DFT results

## ScCoGa<sub>4</sub> (space group Cmcm)
r2SCAN results
unscreened Drude plasma energy: 4.40 eV
lowest unscreened intraband plasma energy over electric-field directions: 2.99 eV
energy of the lowest plasmon mode: 14.85 eV
solar absorptance α<sub>s</sub> (opaque): 39 %
T<sub>lum</sub> (film thickness 10 nm): 16 %
hyperbolic window width: 0.00 eV

## Ti<sub>8</sub>Zn (space group I4/mmm)
r2SCAN results
unscreened Drude plasma energy: 1.98 eV
lowest unscreened intraband plasma energy over electric-field directions: 1.88 eV
energy of the lowest plasmon mode: 16.74 eV
localized surface plasmon resonance quality factor −ε<sub>1</sub>/ε<sub>2</sub> at 633 nm: 0.11
solar absorptance α<sub>s</sub> (opaque): 40 %
T<sub>lum</sub> (film thickness 10 nm): 22 %

## TiNi<sub>4</sub>Ge (space group C2/m)
r2SCAN results
unscreened Drude plasma energy: 3.75 eV
lowest unscreened intraband plasma energy over electric-field directions: 3.27 eV
energy of the lowest plasmon mode: 16.50 eV
solar absorptance α<sub>s</sub> (opaque): 43 %
T<sub>lum</sub> (film thickness 10 nm): 20 %
hyperbolic window width: 0.00 eV

## Ta5NbIr2 (space group P-4m2)
r2SCAN results
unscreened Drude plasma energy: 3.86 eV
energy of the lowest plasmon mode: 23.15 eV
solar absorptance α<sub>s</sub> (opaque): 36 %
T<sub>lum</sub> (film thickness 10 nm): 11 %
hyperbolic window width: 0.00 eV
average interband contribution to Im(ε) in the 800–2500 nm range: 55

## MgPtSi (space group Pnma)
r2SCAN results
unscreened Drude plasma energy: 4.82 eV
lowest unscreened intraband plasma energy over electric-field directions: 3.16 eV
energy of the lowest plasmon mode: 18.53 eV
localized surface plasmon resonance quality factor −ε<sub>1</sub>/ε<sub>2</sub> at 633 nm: 0.34
solar absorptance α<sub>s</sub> (opaque): 42 %
T<sub>lum</sub> (film thickness 10 nm): 33 %

## CsPb(CO<sub>3</sub>)<sub>2</sub> (space group C2/c)
r2SCAN results
unscreened Drude plasma energy: 2.13 eV
lowest unscreened intraband plasma energy over electric-field directions: 0.37 eV
energy of the lowest plasmon mode: 1.67 eV
onset of interband transitions: 0.72 eV
photon-energy span of the clear window above the plasmon: 0.33 eV
solar absorptance α<sub>s</sub> (opaque): 77 %

## Ti<sub>3</sub>TaC (space group C2/m)
r2SCAN results
unscreened Drude plasma energy: 2.57 eV
lowest unscreened intraband plasma energy over electric-field directions: 2.17 eV
energy of the lowest plasmon mode: 20.11 eV
solar absorptance α<sub>s</sub> (opaque): 44 %
T<sub>lum</sub> (film thickness 10 nm): 26 %
hyperbolic window width: 0.00 eV

## ScMgSn<sub>2</sub> (space group P4/mmm)
r2SCAN results
unscreened Drude plasma energy: 6.29 eV
lowest unscreened intraband plasma energy over electric-field directions: 5.45 eV
energy of the lowest plasmon mode: 13.68 eV
localized surface plasmon resonance quality factor −ε<sub>1</sub>/ε<sub>2</sub> at 633 nm: 0.56
solar absorptance α<sub>s</sub> (opaque): 31 %
T<sub>lum</sub> (film thickness 10 nm): 24 %

## LaNi5Al7 (space group Imm2)
r2SCAN results
unscreened Drude plasma energy: 2.43 eV
lowest unscreened intraband plasma energy over electric-field directions: 1.86 eV
energy of the lowest plasmon mode: 15.69 eV
localized surface plasmon resonance quality factor −ε<sub>1</sub>/ε<sub>2</sub> at 633 nm: 0.00
solar absorptance α<sub>s</sub> (opaque): 41 %
T<sub>lum</sub> (film thickness 10 nm): 26 %

## Au<sub>2</sub>Zn<sub>2</sub>Ga (space group Pmmn)
r2SCAN results
unscreened Drude plasma energy: 7.61 eV
lowest unscreened intraband plasma energy over electric-field directions: 6.36 eV
energy of the lowest plasmon mode: 11.46 eV
localized surface plasmon resonance quality factor −ε<sub>1</sub>/ε<sub>2</sub> at 633 nm: 1.6
solar absorptance α<sub>s</sub> (opaque): 21 %
T<sub>lum</sub> (film thickness 10 nm): 31 %

## Sc<sub>4</sub>ZrIn<sub>3</sub> (space group I4/mmm)
r2SCAN results
unscreened Drude plasma energy: 2.63 eV
lowest unscreened intraband plasma energy over electric-field directions: 1.72 eV
energy of the lowest plasmon mode: 13.33 eV
localized surface plasmon resonance quality factor −ε<sub>1</sub>/ε<sub>2</sub> at 633 nm: 0.03
solar absorptance α<sub>s</sub> (opaque): 43 %
T<sub>lum</sub> (film thickness 10 nm): 28 %

## CsCu4Se3 (space group P4/mmm)
r2SCAN results
unscreened Drude plasma energy: 2.11 eV
lowest unscreened intraband plasma energy over electric-field directions: 0.88 eV
energy of the lowest plasmon mode: 0.99 eV
photon-energy span of the clear window above the plasmon: 0.40 eV
solar absorptance α<sub>s</sub> (opaque): 75 %
T<sub>lum</sub> (film thickness 10 nm): 72 %

## Ca<sub>2</sub>Cu<sub>3</sub>Si (space group Cm)
r2SCAN results
unscreened Drude plasma energy: 2.94 eV
lowest unscreened intraband plasma energy over electric-field directions: 2.21 eV
energy of the lowest plasmon mode: 12.53 eV
localized surface plasmon resonance quality factor −ε<sub>1</sub>/ε<sub>2</sub> at 633 nm: 0.13
solar absorptance α<sub>s</sub> (opaque): 42 %
T<sub>lum</sub> (film thickness 10 nm): 25 %

## Ca<sub>2</sub>NbIr<sub>3</sub> (space group P6<sub>3</sub>/mmc)
r2SCAN results
unscreened Drude plasma energy: 3.98 eV
lowest unscreened intraband plasma energy over electric-field directions: 3.65 eV
energy of the lowest plasmon mode: 12.51 eV
solar absorptance α<sub>s</sub> (opaque): 42 %
T<sub>lum</sub> (film thickness 10 nm): 22 %
hyperbolic window width: 0.00 eV

## TiMn<sub>3</sub>Ga<sub>2</sub>C<sub>2</sub> (space group P3m1)
r2SCAN results
unscreened Drude plasma energy: 2.50 eV
lowest unscreened intraband plasma energy over electric-field directions: 1.60 eV
energy of the lowest plasmon mode: 13.58 eV
solar absorptance α<sub>s</sub> (opaque): 46 %
T<sub>lum</sub> (film thickness 10 nm): 18 %
hyperbolic window width: 0.00 eV

## La2Pd3PtAs4 (space group P-4m2)
r2SCAN results
unscreened Drude plasma energy: 3.88 eV
lowest unscreened intraband plasma energy over electric-field directions: 2.76 eV
energy of the lowest plasmon mode: 13.41 eV
solar absorptance α<sub>s</sub> (opaque): 46 %
T<sub>lum</sub> (film thickness 10 nm): 31 %
hyperbolic window width: 0.00 eV